DFT results

[PBEsol+SOC] Ta5Al3C in P63/mcm: intraband plasma frequency Ω_p = 2.3 eV, Fermi velocity v_F (rms) = 0.29 ×10⁶ m/s, total DOS at the Fermi level (both spins) = 0.38 per eV per atom, electron-phonon coupling strength = 0.35, electron–phonon transport coupling constant λ_tr = 0.33, phonon energy ħω where cumulative λ_tr(ω) reaches λ_tr/2 = 14 meV
[r2SCAN meta-GGA] Sc₃As₂Te in P6₃/mmc, #194: ħω_p,a = 3.5 eV, plasma energy along the c axis = 0.57 eV
[r2SCAN meta-GGA] Ta2Ge in I4/mcm: intraband plasma frequency Ω_p = 3.8 eV, Fermi velocity v_F (rms) = 0.40 ×10⁶ m/s, logarithmic average phonon frequency ω_log = 12 meV, α²F(ω)/ω-weighted RMS phonon energy = 15 meV, product λ⟨ω²⟩ of electron-phonon coupling strength and mean-square phonon energy = 150 meV², λ-weighted median phonon energy = 12 meV
[PBEsol+SOC] 1T-SiTe₂: intraband plasma frequency Ω_p = 3.8 eV, Fermi velocity v_F (rms) = 0.57 ×10⁶ m/s, logarithmic average phonon frequency ω_log = 8.5 meV, α²F(ω)/ω-weighted RMS phonon energy = 14 meV, product λ⟨ω²⟩ of electron-phonon coupling strength and mean-square phonon energy = 160 meV², λ-weighted median phonon energy = 9.5 meV
[r2SCAN meta-GGA] Sc3MgRu2 in P4/mmm: intraband plasma frequency Ω_p = 4.7 eV, Fermi velocity v_F (rms) = 0.54 ×10⁶ m/s, total DOS at the Fermi level (both spins) = 0.56 per eV per atom, electron-phonon coupling strength = 0.24, electron–phonon transport coupling constant λ_tr = 0.24, phonon energy ħω where cumulative λ_tr(ω) reaches λ_tr/2 = 20 meV
[r2SCAN meta-GGA] LaCoSi3 in I4mm: ħω_p,a = 4.0 eV, plasma energy along the c axis = 3.5 eV
[PBEsol+SOC] Hf₂RhAu₃ in P4mm, #99: intraband plasma frequency Ω_p = 3.2 eV, Fermi velocity v_F (rms) = 0.39 ×10⁶ m/s, total DOS at the Fermi level (both spins) = 0.46 per eV per atom, electron-phonon coupling strength = 0.50, electron–phonon transport coupling constant λ_tr = 0.48, phonon energy ħω where cumulative λ_tr(ω) reaches λ_tr/2 = 8.7 meV
[r2SCAN meta-GGA] Zr2PdCu3In2 in P-4m2: intraband plasma frequency Ω_p = 4.0 eV, Fermi velocity v_F (rms) = 0.67 ×10⁶ m/s, logarithmic average phonon frequency ω_log = 12 meV, α²F(ω)/ω-weighted RMS phonon energy = 15 meV, product λ⟨ω²⟩ of electron-phonon coupling strength and mean-square phonon energy = 49 meV², λ-weighted median phonon energy = 11 meV